Computed values

According to MACE-MPA-0 (machine-learned potential), CaGeTe₂O₈ (R3̄m) has a lowest optical phonon at the zone centre (negative if imaginary) of -137.8 cm⁻¹. According to r2SCAN, Co₅Ga₃ (Cmmm) has a net moment of 0.74 μB/atom.